Compound; Symmetry; Case; Theory; Remark; Ionization energy [eV]
tetragonal silicon ditelluride; I4̄2d, no. 122; (001) slab, terminated by a half-occupied layer of Te, with Si beneath, from the bulk band edges; r2SCAN+rVV10; -; 5.82
monoclinic LaCO; C2/m, no. 12; (111̄) slab, O-terminated, with C beneath, from the bulk band edges; r2SCAN; -; 5.69
orthorhombic Ba₂Si₅N₈; Pmn2₁, no. 31; (010) slab, Si-terminated, with 2 N beneath, from the bulk band edges; r2SCAN; -; 3.94
tetragonal ordered Cd₀.₅Zn₀.₅Te; P4̄m2, no. 115; (001) slab, terminated by a half-occupied layer of Cd, with Te beneath, from the bulk band edges; r2SCAN+rVV10; -; 5.11
monoclinic ordered CaZr₀.₅Ti₀.₅N₂; P2/m, no. 10; (311̄) slab, Ca₂ZrTiN₄-terminated, with Ca₂ZrTiN₄ beneath, from the bulk band edges; HSE06; -; 3.20
monoclinic Pr(HF)(BF₄)₂F; P2₁/m, no. 11; (001) slab, terminated by 2 F (out of HF₃), with B, F, F, HF (out of HF₃) and F beneath, from the bulk band edges; HSE06; 4f levels left out; 13.39
monoclinic AgGeTaO₅; C2/c, no. 15; (001) slab, terminated by a half-occupied layer of AgGeO, with O beneath, from the bulk band edges; r2SCAN; -; 7.21
foordite tin niobate; -; (001) slab, O-terminated, with O and O beneath, from the bulk band edges; r2SCAN; -; 6.54
La3MgAlS7; P63; (10-10) surface, ending in half a plane of Mg over S, from the bulk band edges; r2SCAN; -; 5.10
hexagonal ordered MoSe₁.₅S₀.₅; P6̄m2, no. 187; (0001) slab, Se-terminated, with Mo, Se, Se, Mo, Se and S beneath, from the bulk band edges; HSE06; -; 5.45
orthorhombic CZGeS; -; (120) slab, CuS-terminated, with ZnS and CuS beneath, from the bulk band edges; HSE06; -; 5.49
inverse trirutile Cr₂WO₆; P4₂/mnm, no. 136; (110) slab, terminated by 3 O, with Cr₄W₂O₆ beneath, from the bulk band edges; r2SCAN+U; -; 7.19
tetragonal BeCdSn₂P₄; I4̄, no. 82; (001) slab, terminated by a half-occupied layer of P, with CdSn beneath, from the bulk band edges; r2SCAN; -; 5.38
monoclinic tungstia; P2₁/c, no. 14; (010) slab, W-terminated, with O beneath, from the bulk band edges; HSE06; -; 9.48
orthorhombic CaRuO₄; Pbcn, no. 60; (001) slab, O-terminated, with O beneath, from the bulk band edges; HSE06; -; 7.40
SnSO4; Pnma; (001) surface, ending in 2 O over Sn and S, from the bulk band edges; HSE06; -; 7.50
orthorhombic Cd₂ZnSe₃; Imm2, no. 44; (010) slab, CdSe-terminated, with ZnSe beneath, from the bulk band edges; r2SCAN+rVV10; -; 5.95
orthorhombic Cu₂SiO₃; Imm2, no. 44; (051) slab, terminated by a half-occupied layer of O, with Cu beneath, from the bulk band edges; r2SCAN; -; 6.13
rhombohedral ZnMn₃O₇; R3̄, no. 148; (101̄4) slab, O-terminated, with O and Mn beneath, from the bulk band edges; r2SCAN+U; -; 7.92
BaLaBS4; P21/m; (001) surface, ending in Ba over S, from the bulk band edges; HSE06; -; 4.03
triclinic magnesium pyrovanadate; -; (011̄) slab, O-terminated, with O beneath, from the bulk band edges; HSE06; -; 9.36
tetragonal Sr₂Cu₃O₄Cl₂; I4/mmm, no. 139; (103) slab, Cu-terminated, with O₂Cl beneath, from the bulk band edges; HSE06; -; 5.20
SNAS (Sr₃Al₃NbSi₂O₁₄); -; (101̄0) slab, O-terminated, with Sr beneath, from the bulk band edges; HSE06; -; 7.88
Mg6HfS8; Fm-3m; (210) surface, ending in Mg4S4 over Mg2HfS4, from the bulk band edges; r2SCAN; -; 5.87